Computed values

According to r2SCAN molecular dynamics, the recoil ejection of SiCl from the surface of Cl/Si(111) with one Cl atop every surface Si atom (kick 50° from the outward normal at a random open azimuth to the group SiCl as a whole, which has 3 Si-Si bonds to the surface and whose Si lies 2.06 Å below the highest atom, 1.15 nm² cell at 0 K) (remark: this method missed its lab check on differences between elements' cohesive energies; it probably has to squeeze past another atom; the threshold for a recoil of one of its atoms alone could be quite different) has a threshold recoil energy of 8.36 eV and a minimum recoil energy for ejection over the removal energy at frozen geometry of 1.36.